Calculated properties

r2SCAN+rVV10 predicts that Al2SiSe (I-42d) has a shear modulus of 36 GPa and a Young's modulus of 91 GPa.
As measured, CoAs (Pnma) has a formation enthalpy of -40.6 kJ/mol (298.15 K). r2SCAN+rVV10 predicts that CoAs (P63/mmc) has a formation energy of -0.20 eV per atom.
r2SCAN predicts that the (101) surface plane of niobium gallium germanide NbGaGe (Fdd2) has a surface energy of 1.71 J/m².
r2SCAN gives Th5Ni6 intermetallic (Cmmm) a density of 11.05 g/cm³, an energy above competing phases of -2 meV/atom, a cohesive energy of 5.64 eV/atom and a states at Fermi level of 0.63 per eV per atom.
r2SCAN gives LuCoAl intermetallic (Amm2) a volume that the moments add of 2.58 % and a magnetic deformation of 1.24 %.
r2SCAN+rVV10 gives HgAg2GeSe4 (P1) a density of 6.60 g/cm³, an energy above competing phases of 11 meV/atom and a cohesive energy of 2.97 eV/atom.
r2SCAN predicts that K2ZnH4 (Pnma) has a volume of 16.2 Å³ per atom.
r2SCAN predicts that ScCuSeS (C2/m) has a bulk modulus of 67 GPa.
Experimentally, MnB (Pnma) has a density of 6.2 g/cm³ (288 K). r2SCAN gives CrB-type manganese monoboride a density of 6.54 g/cm³, an energy above competing phases of 11 meV/atom, a cohesive energy of 5.17 eV/atom and a states at Fermi level of 0.31 per eV per atom.
r2SCAN gives the copper cadmium gallium selenide CuCd2GaSe4 (I-42m) a density of 5.56 g/cm³, an energy above competing phases of 22 meV/atom and a cohesive energy of 3.02 eV/atom.
As measured, CoFe2O4 (Fd-3m) has a saturation magnetisation of 0.534 T (spinel, 298 K). r2SCAN+U gives spinel CoFe2O4 (Fd-3m) a largest atomic moment of 4.00 μB, a magnetisation of 1.08 T and a lead of parallel spins over the best other order of -93 meV per magnetic atom.
HSE06 gives In2Ag2Te3S (C2) a computed band gap of 1.03 eV.
r2SCAN gives a L21 GaFeCo2(210) slab a work function of 4.33 eV.
HSE06 predicts that jervisite (ScNaSi2O6) has a computed least direct gap of 7.25 eV.
r2SCAN predicts that Mn4Al3 intermetallic (C2/m) has a bulk modulus of 75 GPa.
r2SCAN predicts that the manganese scandium oxide MnSc2O4 (Fd-3m) has a largest atomic moment of 4.06 μB, a magnetisation of 0.00 T and a lead of parallel spins over the best other order of -9 meV per magnetic atom.
r2SCAN predicts that the gallium aluminum nitride GaAl2N3 (Cm) has a formation energy of -1.30 eV per atom.
r2SCAN gives the tantalum gallium nitride Ta2GaN (P63/mmc) a shear modulus of 109 GPa and a Young's modulus of 283 GPa.
r2SCAN predicts that the zirconium zinc arsenide Zr2ZnAs (P21/m) (remark: the crystal is unstable) has an energy given off on taking up H2 of 1.53 eV per molecule.
r2SCAN predicts that CoZn3 intermetallic (I4/mmm) has a formation energy of -0.03 eV per atom.
HSE06 gives GaCu2BS4 (I-4) a computed least direct gap of 3.08 eV.
HSE06 predicts that the mercury zinc telluride Hg2ZnTe3 (Cc) has a computed band gap of 0.66 eV.
r2SCAN+rVV10 predicts that the (001) surface plane of Ba(C6H4O2N)(NO3) (P-1) has a surface energy of 0.33 J/m².
r2SCAN gives the (10-10) surface plane of Hf3Nb2Ga3 intermetallic (P63/mcm) a work function of 4.80 eV.
r2SCAN+rVV10 predicts that the (100) surface of ScCdIn2 (P4/mmm) has a surface energy of 1.19 J/m².
r2SCAN+U predicts that the hafnium titanium oxide HfTi2O6 (C2/m) has a volume of 11.5 Å³ per atom.
r2SCAN gives the ruthenium tantalum oxide RuTaO4 (Cmmm) a shear modulus of 84 GPa and a Young's modulus of 226 GPa.
r2SCAN+U gives the magnesium molybdenum oxide MgMo2O4 (Fd-3m) a density of 5.49 g/cm³ and an energy above competing phases of -4 meV/atom.
G0W0@r2SCAN, before the exciton predicts that GaSI (Pnnm) has a computed band gap by G0W0, before the exciton of 2.75 eV.
r2SCAN+rVV10 predicts that Sb2Se (P-3m1) has a volume of 29.1 Å³ per atom.
r2SCAN gives the (100) surface plane of ZrCd7 intermetallic (Fm-3m) a surface energy of 0.84 J/m².
r2SCAN+rVV10 gives the (100) surface of CF4 (C2/c) a surface energy of 0.09 J/m².